PBEsol run on GeSi2O6 (space group C2, monoclinic), uniaxial strain ε = -3% along [100] finished: electron effective mass m* = 0.53 m_e